Simulation summary

Calculations on polar orthorhombic (Pca21) ZrO2 with Sc on 12.5% of the cation sites and Nb on 12.5% of the cation sites (stress-free, one quasi-random Zr24Sc4Nb4O64 cell) with LDA (remark: not checked against measurements) yield a B_H of 214 GPa and a Hill shear modulus, G_H of 107 GPa.
Calculations on the reaction MoCl5 → MoCl4* + Cl* on bare W(110) (1.13 nm² cell) with RPBE//r2SCAN+rVV10 (remark: r2SCAN+rVV10 missed its lab check on barriers) yield a transition-state level, with the zero of energy at the separated reactants of -4.07 eV.
Calculations on W(CH3)3* → W(CH3)2* + CH3* on Si-terminated tetragonal WSi2(112) with optB88-vdW//rev-vdW-DF2 (remark: this method puts whole depositions too far uphill) yield a reaction energy E_rxn, non-interacting separate adsorbates of -1.83 eV.
With scalar-relativistic CCSD(T), we obtain for an isolated neutral Ne–Hf atom pair (lowest-energy state found, with respect to the isolated atoms) (remark: not checked against measurements; lacks spin-orbit coupling, which matters here) an interaction energy at a separation of 1.6 Å of 5.813 eV, an interaction energy at a separation of 1.8 Å of 2.705 eV, an interaction energy at a separation of 2 Å of 1.344 eV, an interaction energy at a separation of 2.2 Å of 0.762 eV, an interaction energy at a separation of 2.4 Å of 0.478 eV and an interaction energy at a separation of 2.6 Å of 0.311 eV.
Calculations on a surface Ru atom (bonded to H and 9 Ru, and to Al of the adsorbate; 1.2 Å below the adsorbate-free surface's top heavy atom) beside intact adsorbed AlHMe2 on O(2×2)/Ru(0001) surface with hcp-site O at 1/4 ML coverage (adsorbate coverage of 0.99 per nm²) with r2SCAN ΔSCF on r2SCAN+rVV10 geometries (remark: its lab check passed, but had no case like this; partly dissociated, with a bond stretched by over 18%; at best metastable, as a reacted form is lower) yield a Ru 3d5/2 core-level binding energy (CLBE, Fermi-level reference, aligned to one measured peak) of 279.66 eV, a ΔE_B(Ru 3d5/2) relative to the substrate line of -0.34 eV, a ΔBE_initial(Ru 3d5/2) vs. substrate peak of -0.39 eV and a final-state relaxation term in BE(Ru 3d5/2) − BE(substrate Ru 3d5/2) of 0.05 eV.
Calculations on an antiparallel bilayer of ZrSe2 in AbC AcB stacking (at +2% biaxial strain, sites lettered from the bottom, anions in capitals) with rev-vdW-DF2 (remark: not checked against measurements; sensitive to the choice of valence shells) yield a spacing of the atomic planes bounding the van der Waals gap of 3.071 Å.
With HSE06 on r2SCAN geometries, we obtain for heavily germanium-doped 3C-SiC (F-43m) with 1.56% carbon-site substitution (7.6×10²⁰ cm⁻³) (periodically doped with neutral impurities, r2SCAN cell parameters from before doping, excluding SOC) (remark: not checked against measurements; the valence band edge is ill-defined) a calculated average position of the impurity-derived gap band with respect to the valence band top of 0.41 eV, a calculated low-energy edge of the impurity band in the forbidden gap, measured from the VB top of 0.33 eV, a calculated top of the impurity band in the band gap, measured from the valence band maximum of 0.51 eV, a fractional occupation of the impurity band in the band gap of 100 %, a Ge character of the in-gap impurity band of 24 % and a combined contribution of the sites adjacent to the Ge dopant to the in-gap defect band of 17 %.
With HSE06 on r2SCAN geometries, we obtain for an In atom (bonded to 5 O at 2.08 to 2.22 Å) in non-crystalline In–Ga–Zn oxide with [In]:[Ga]:[Zn] = 2:3:1 (defect-free, melt-quenched sample 1) (remark: such values missed their lab check, which had only other elements; a learned potential made the glass) a QCC C_Q for In-115 of 197 MHz.
With RPBE//rev-vdW-DF2, we obtain for CH3I adsorbed on N-terminated ε-TaN(10-11) (remark: the same calculation in rev-vdW-DF2 missed its lab check) a ΔE_ads (negative for stable adsorption) of -0.77 eV and a formation energy referenced to gas-phase CH4, HI and H2 of -0.04 eV.
Calculations on an interstitial Hf atom (Hf_i) in diamond cubic silicon in Fd-3m (charge +2, spin 1, about C3v symmetry, nucleus: Si with 4 Si at 2.35 to 2.36 Å, 5.96 Å from the atom with the most spin, mean of 3 alike) with PBEsol on HSE06 geometries (remark: the ground state is unsure) yield a Voronoi atomic spin population ρ of 0.008 electrons.
Calculations on wurtzite AlN co-doped with Zn (8.33% of cation sites) and Si (8.33% of cation sites) ((0001) film, in-plane biaxial strain +3%, a single quasi-random Al40Zn4Si4N48 configuration) with r2SCAN+rVV10 (remark: not checked against measurements) yield a static dielectric constant perpendicular to c at fixed strain of 8.81 and an ε_zz (static, z ∥ c) at constant strain of 10.18.
Calculations on an isolated pair of neutral V and Rh atoms (lowest electronic state found, the interaction energy over the bare nuclei's repulsion) with scalar-relativistic r2SCAN (remark: not checked against measurements; r2SCAN's free V atom has a configuration that isn't the lowest in CCSD(T)) yield a φ(r = 1.5 Å) of 0.000277, a φ(r = 1.6 Å) of -5.63e-05 and a φ(r = 1.8 Å) of -0.000373.